Calculated properties

| formula | system | theory | remark | result |
|---|---|---|---|---|
| ZnMe2 adsorbed on α-cristobalite SiO2(101) with 4.9 single silanols per nm² | molecular adsorption, coverage 0.61 nm⁻² | rev-vdW-DF2//r²SCAN+rVV10 | the same calculation in r2SCAN+rVV10 missed its lab check | ΔE_ads (negative means binding) -0.38 eV |
| adsorbed SiCl4 on Si(111):OH with every surface Si site bearing one OH | molecular adsorption, coverage 0.87 nm⁻² | rev-vdW-DF2//r²SCAN+rVV10 | not checked against measurements; an idealized termination | ΔE_ads (negative means binding) -0.30 eV |
| c-CH(CH2CH3)CH2CH2CH2CH2CH2/Ru(0001) | - | rev-vdW-DF2 | this method missed its lab check | binding energy to the surface (negative if bound) -0.92 eV; formation energy relative to CH4(g) and H2(g) 4.08 eV |
| atomic Cl adsorbed on amorphous Al2O3 with 7.2 OH per nm² | coverage 0.90 per nm² | HSE06-D3//r²SCAN+rVV10 | not checked against measurements; one small patch, and a learned potential made the glass; the surface is metastable, as it has a lower form; a bond of the surface opens | ΔE_ads (negative means binding) -0.97 eV; adsorption energy referenced to half a gas-phase Cl2 molecule 0.35 eV |